Within r2SCAN, Sr2CuO2Br in R-3m is found to have a √⟨u²⟩ per Cartesian component for Sr at 0 K of 0.044 Å, a √⟨u²⟩ per Cartesian component for Cu at 0 K of 0.049 Å, a √⟨u²⟩ per Cartesian component for O at 0 K of 0.061 Å and a √⟨u²⟩ per Cartesian component for Br at 0 K of 0.049 Å.